DFT results

r2SCAN+U run on MnF4 [Pmmn], element: Li finished: average binding energy E_b of Li in the voids of the host lattice = 5.67 eV atom⁻¹, mean lithium intercalation potential = 5.67 V, volume expansion upon Li insertion = 9.3 %, lithium uptake in atoms per formula unit = 0.5, energy above competing phases after full Li insertion = 25 meV per atom
DFT (r2SCAN) run on orthorhombic KCdF3 [Pnma] finished: D_calc = 4.28 g cm⁻³, energy relative to competing phases = -19 meV per atom, cohesive energy = 3.62 eV atom⁻¹
DFT (r2SCAN) run on Ca2FeH6 [Fm-3m] finished: D_calc = 2.77 g cm⁻³, energy relative to competing phases = -157 meV per atom, cohesive energy = 3.14 eV atom⁻¹
HSEsol run on orthorhombic HfIBr₂ [No. 38] finished: V/N = 35.9 Å³/atom
hybrid DFT (HSE06) run on triclinic thallium tetrathiophosphate [No. 2] finished: calculated direct band gap = 2.87 eV; vs experiment: Tl3PS4 (Pnma): band gap 2.2 eV (from P K emission and absorption edges, error 0.3 eV, X-ray emission and absorption)
DFT (r2SCAN) run on ilmenite sodium bismuthate(V) finished: magnetic moment = 0.00 μ_B/atom
DFT (r2SCAN) run on tetragonal Yb₄GdO₅ [No. 139] finished: largest atomic magnetic moment = 6.91 Bohr magnetons, J_s = 0.00 T, absolute value of the spin polarization at E_F = 0.0 %, energy change from FM to the most stable non-FM ordering = -20 meV per magnetic atom
DFT (r2SCAN) run on MoSn2 [P6222] finished: V/N = 20.8 Å³/atom
DFT (r2SCAN) run on rhombohedral Cr₃CoS₆ [No. 146] finished: formation energy from the elements = -0.86 eV atom⁻¹
r2SCAN+rVV10 run on Ca2BeP2 [Pnma] finished: D_calc = 2.45 g cm⁻³, energy relative to competing phases = 8 meV per atom, cohesive energy = 4.23 eV atom⁻¹
PBEsol+DMFT on the frontier bands at 600 K, paramagnetic run on monoclinic vanadium(IV) bromide [No. 10], kelvin: 600 finished: paramagnetic band gap from DMFT on the frontier bands = 1.2 eV, lasting local magnetic moment from dynamical mean-field theory for the frontier bands = 1 Bohr magnetons, single-axis instantaneous local moment (frontier-band DMFT) = 1 Bohr magnetons
DFT-PBE run on tetragonal Ga₄MnN₅ [No. 82] finished: V/N = 11.8 Å³/atom
r2SCAN+U run on triclinic CoLaSrO₄ [No. 2] finished: V/N = 13.1 Å³/atom
DFT (r2SCAN) run on KBeAs [P4/nmm] finished: D_calc = 3.19 g cm⁻³, energy relative to competing phases = 89 meV per atom, cohesive energy = 2.98 eV atom⁻¹
DFT (r2SCAN) run on trigonal PdNa₂C₂ [No. 164] finished: V/N = 17.8 Å³/atom
DFT (r2SCAN) run on trigonal BeCuLuP₂ [No. 164], ISPIN = 1 finished: calculated band gap = 0.00 eV
r2SCAN+rVV10 run on orthorhombic bismuth triselenide [No. 60], ISPIN = 1 finished: formation energy from the elements = -0.38 eV atom⁻¹; vs experiment: Bi2Se3 (R-3m): formation enthalpy -33.9 kcal/mol (298 K, vapour pressure)
r2SCAN+rVV10 run on monoclinic Pb₂LiO₂Br [No. 8] finished: D_calc = 6.93 g cm⁻³, energy relative to competing phases = 24 meV per atom, cohesive energy = 3.93 eV atom⁻¹
DFT (r2SCAN) run on hexagonal HgPdGd [No. 189] finished: D_calc = 11.77 g cm⁻³, energy relative to competing phases = -40 meV per atom, cohesive energy = 3.59 eV atom⁻¹, DOS at the Fermi level = 0.63 per eV per atom
evGW0 from r2SCAN run on tetragonal BaLiSF [No. 129] finished: smallest direct gap from eigenvalue self-consistent GW0 = 6.00 eV
DFT (r2SCAN) run on triclinic (H₃O)Li₂(HSO₄)(SO₄)·H₂O [No. 1] finished: D_calc = 2.25 g cm⁻³, energy relative to competing phases = 15 meV per atom, cohesive energy = 4.02 eV atom⁻¹
r2SCAN+rVV10 run on orthorhombic Cd₃Tl₂Se₄ [No. 21], ISPIN = 1 finished: D_calc = 6.95 g cm⁻³, cohesive energy = 2.70 eV atom⁻¹
DFT (r2SCAN) run on orthorhombic Au₃MnB [No. 59] finished: V/N = 14.1 Å³/atom
DFT-PBE run on Fe3ScO6 [R3] finished: calculated band gap = 0.59 eV